Crystal	System	Theory	Remark	ΔBE(Hf 4f7/2) vs. the substrate peak [eV]
pristine (001) facet of m-HfO2	surface Hf atom (bonded to 6 O, and to Cl of the adsorbate; 1.1 Å below the adsorbate-free surface's top heavy atom; one of 2 alike) beside intact adsorbed Si2Cl6, adsorbate coverage of 0.95 per nm²	PBEsol ΔSCF on r²SCAN+rVV10 geometries	its lab check passed, but had no case like this; the surface is metastable, as it has a lower form; at best metastable, as a reacted form is lower; less sure for a transition metal in a compound	0.21